Calculated properties

crystal & system & functional & shortest Ta-Al distance from the solute [Å] & shortest Ta-Sc distance from the solute [Å] & Voronoi volume of the Ta solute [Å³] \\
\hline
substitutional Ta on the Al site at the Σ5 (210)[001] symmetric tilt grain boundary in L1₂-ordered Al3Sc & energetically preferred site, 1.12 nm² of boundary area per solute atom & r2SCAN & 2.71 & 2.96 & 16.6 \\